{"formula": "zirconium titanium niobium antimonide ZrTiNbSb", "sg": "I4/mmm, tetragonal", "xc": "HSE06", "density of states within about 0.2 eV of the Fermi level [states/eV per atom]": 0.472}
{"formula": "gold indium carbide Au2In2C3", "sg": "R3m, rhombohedral", "xc": "PBEsol", "remark": "doubtful: the average over energy may be far from the value at the Fermi level itself, and can even change the other way", "density of states within about 0.2 eV of the Fermi level [states/eV per atom]": 0.397}
{"formula": "C11b NbSi2", "sg": "I4/mmm, tetragonal", "case": "[100], [001] shear strain component = +4.5%", "xc": "HSE03", "density of states within about 0.2 eV of the Fermi level [states/eV per atom]": 0.262, "mean Fermi velocity [10⁵ m/s]": 7.987}
{"formula": "Co-Ni-Cu compound CoNiCu3", "sg": "Imm2, orthorhombic", "case": "pressurized to 20 GPa", "xc": "r2SCAN", "density of states within about 0.2 eV of the Fermi level [states/eV per atom]": 0.520, "spin polarisation near the Fermi level [%]": -40.22, "largest spin moment on one atom [μB]": 1.904}